Calculated properties

With RPBE//rev-vdW-DF2, we obtain for adsorbed NH2 on the iridium (211) surface already bearing 1.6 methylcyclopentadienyl groups per square nanometer (slab cell with a surface area of 1.82 nm²) (remark: the same calculation in rev-vdW-DF2 missed its lab check on clean surfaces) a formation energy referenced to gas-phase NH3 and H2 of -0.62 eV.